Computed values

crystal, symmetry, case, method, remark, result
NiVF, "R3m, rhombohedral", -1.5% biaxial strain in the (0001) plane, TPSS, -, density of states within about 0.2 eV of the Fermi level 0.893 states/eV per atom; mean Fermi velocity 2.873 10⁵ m/s
MgGePBi, "R3m, rhombohedral", on the lattice of MgGePSb, vdW-DF-cx, -, density of states within about 0.2 eV of the Fermi level 0.614 states/eV per atom
CuPt-ordered GaAs₀.₅Sb₀.₅, "R3m, rhombohedral", -, DFT (PBEsol), doubtful, density of states within about 0.2 eV of the Fermi level 0.019 states/eV per atom
InGaNAs, P3m1, +1.6% biaxial strain in the (0001) plane, DFT (PBEsol), -, "density of states within about 0.2 eV of the Fermi level 0.308 states/eV per atom; mean Fermi velocity 4.054 10⁵ m/s; mean in-plane stress, positive in tension 1.225 GPa"
FeLiP, "P4/nmm, tetragonal", "+3% uniaxial strain along [001], other dimensions held", DFT-LDA, -, "density of states within about 0.2 eV of the Fermi level 0.512 states/eV per atom; energy relative to the unstrained cell 3.933 meV/atom; uniaxial stress, positive in tension 3.381 GPa"
SnTi₂SrS₆, "P4/mmm, tetragonal", -, vdW-DF, -, density of states within about 0.2 eV of the Fermi level 0.285 states/eV per atom
Ru₃NbTaTi, "Amm2, orthorhombic", -, r2SCAN meta-GGA, -, density of states within about 0.2 eV of the Fermi level 0.717 states/eV per atom
AlCuNiPt, "P4mm, tetragonal", -, WC, -, density of states within about 0.2 eV of the Fermi level 0.492 states/eV per atom; mean Fermi velocity 4.484 10⁵ m/s
WHg₂O₄, "I4/mmm, tetragonal", -, DFT (PBE), -, density of states within about 0.2 eV of the Fermi level 0.341 states/eV per atom
CoRh, "R3̄m, rhombohedral", -, DFT (PBEsol), doubtful, density of states within about 0.2 eV of the Fermi level 1.530 states/eV per atom
WGeSi, "Cmcm, orthorhombic", "+2% biaxial strain in the (010) plane, other dimensions held", r2SCAN meta-GGA, doubtful, density of states within about 0.2 eV of the Fermi level 0.112 states/eV per atom
Ti₂NbHfSi₄, "Pmmm, orthorhombic", -0.8% biaxial strain in the (100) plane, DFT (PBEsol), -, "density of states within about 0.2 eV of the Fermi level 0.568 states/eV per atom; energy relative to the unstrained cell 1.409 meV/atom; mean in-plane stress, positive in tension -1.723 GPa"
Al₃CuLa, "I4mm, tetragonal", on the lattice of LaAuAl3, AM05, -, density of states within about 0.2 eV of the Fermi level 0.289 states/eV per atom
Ti₂VZrSi₄, "Cmmm, orthorhombic", -, DFT (PBEsol), -, density of states within about 0.2 eV of the Fermi level 0.615 states/eV per atom
ZnGeAs₂, "R3m, rhombohedral", +3.6% shear strain between [1-100] and [0001], r2SCAN meta-GGA, "doubtful: the k-mesh, or the interpolation on it, may be too coarse", density of states within about 0.2 eV of the Fermi level 0.125 states/eV per atom
PbSiGe₂, "R3m, rhombohedral", -, DFT (PBE), -, density of states within about 0.2 eV of the Fermi level 0.160 states/eV per atom; mean Fermi velocity 6.080 10⁵ m/s